DFT results

| compound | symmetry | case | method | remark | result |
|---|---|---|---|---|---|
| BaSrNi₂Zn₂Ge₄ | C222 | - | GGA-PBEsol | - | mean atomic volume 18.8 Å³/atom |
| Pd₂Ga₂Al | - | (101̄0)-oriented slab, about 11 Å thick (on the ordered crystal's own axes), with Tl for the outermost Ga | WC | - | vacuum work function 4.12 eV |
| MoPd₁₂Au₃ | P4/mmm | substitutional Pt impurity at the Au site (Pt_Au) (site 2 of 2), 1 in 6 | WC | - | density of electronic states g(E) within roughly 0.4 eV on either side of the Fermi level 1.146 states/eV per atom |
| K₂MgGeSe₄ (001) surface | I4̄2m | 10.0 Å film | SCAN | doubtful: it includes the strain energy of another functional's geometry | surface energy 0.82 J/m² |
| ScPb2BiO6 | P21/c | - | PBEsol0 | - | computed largest gap near EF 2.996 eV; computed energy separation between the highest filled and lowest empty states 2.996 eV |
| SrB₂MnO₆ | R3̄ | substitutional N impurity at the O site (N_O), 1 in 24 | EV93 | - | total magnetic moment per cell 11 μ_B; max. atomic spin moment ms 2.823 μ_B |
| MnP-type RhSb (001) surface | - | 6.3 Å film | HSE | doubtful: it includes the strain energy of another functional's geometry | surface energy 1.06 J/m² |
| Ti₅NbCo₄ (110) surface | P4/mmm | 4.2 Å film | BEEF-vdW | - | density of electronic states g(E) within roughly 0.2 eV on either side of the Fermi level 1.119 states/eV per atom; max. atomic spin moment ms 0.050 μ_B |
| ordered In₀.₅Al₀.₅N | R3m | substitutional As impurity at the N site (As_N) (next to 1 Al and 3 In), 1 in 16 | HSE | doubtful: the k-mesh, or the interpolation on it, may be too coarse | substitution energy E_sub 3.92 eV |
| half-Heusler ZrIrAs | F-43m | (110) surface, 8.6 Å film | GGA-PBEsol | doubtful | vacuum work function 3.93 eV |
| WMo₃S₂Te₆ | Pm | neutral Te-site vacancy (V_Te) (site 1 of 6), 24-atom cell | OFR2 | - | density of electronic states g(E) within roughly 0.4 eV on either side of the Fermi level 0.412 states/eV per atom |
| VTe₂ | R3m | - | r²SCAN+rVV10 | - | net spin moment 0.34 μ_B/atom |